With DFT-LDA, we obtain for a (100)-oriented CrB-type CaSi surface (4.5 Å slab) (remark: doubtful: it includes the strain energy of another functional's geometry) a surface energy γ of 1.2 J m-2. With GGA-PBEsol, we obtain for a (110)-oriented FeGa₂Pt surface (No. 123) (4.2 Å slab) (remark: doubtful) a surface energy γ of 1.5 J m-2. Calculations on the (10-10) surface of HfMoP (P-62m) (17.8 Å film) with GGA-PBEsol yield a surface energy γ of 2.5 J m-2. With r²SCAN, we obtain for a (101̄0)-oriented wurtzite BN surface (8.8 Å slab) (remark: doubtful: it includes the strain energy of another functional's geometry) a surface energy γ of 2.1 J m-2. Calculations on the (110) surface of PbSn4Te5 (I4/mmm) (9.7 Å film) with SCAN (remark: doubtful: it includes the strain energy of another functional's geometry) yield a surface energy γ of 0.2 J m-2. With MACE-MPA-0 (machine-learned potential), we obtain for a (101̄0)-oriented AlGa₃N₆Sc₂ surface (No. 157) (14.8 Å slab) a surface energy γ of 1.3 J m-2. With GGA-PBEsol, we obtain for the (110) surface of rock-salt TaC (Fm-3m) (7.9 Å film) a surface energy γ of 3.7 J m-2. Experiment gives TaC (phase not stated) a mean surface energy of 1.29 J/m² (1373 K). With GGA-PBEsol, we obtain for a (001)-oriented Ge₂W surface (No. 139) (8.3 Å slab) (remark: doubtful: it includes the strain energy of another functional's geometry) a surface energy γ of 1.8 J m-2. Calculations on the (10-11) surface of PdNi4 (R-3m) (4.4 Å film) with GGA-PBEsol yield a surface energy γ of 2.4 J m-2. Calculations on a (100)-oriented HfNi₂Si₂ surface (No. 139) (5.6 Å slab) with MACE-MPA-0 (machine-learned potential) yield a surface energy γ of 2.1 J m-2. With PET-MAD-S 1.6+D3(BJ) (machine-learned potential), we obtain for a (100)-oriented Al₂BaTe₄ surface (No. 97) (12.7 Å slab) a surface energy γ of 0.3 J m-2. Calculations on a (100)-oriented As₂BaCoCu surface (No. 119) (4.1 Å slab) with PW91 (remark: doubtful: it includes the strain energy of another functional's geometry) yield a surface energy γ of 0.7 J m-2. Calculations on a (010)-oriented Mg₂S₃Te₃Zn₄ surface (No. 8) (12.4 Å slab) with r²SCAN yield a surface energy γ of 0.2 J m-2. Calculations on a (110)-oriented HgMgS₂ surface (No. 123) (5.3 Å slab) with PET-OMat-S (machine-learned potential) yield a surface energy γ of 0.2 J m-2. With r²SCAN, we obtain for a (110)-oriented CsCl-type CsH surface (No. 221) (21.8 Å slab) (remark: doubtful: it includes the strain energy of another functional's geometry) a surface energy γ of 0.2 J m-2. With EAM (force field), we obtain for a (110)-oriented Al₅CoNi₄ surface (No. 83) (9.1 Å slab) a surface energy γ of 2.5 J m-2.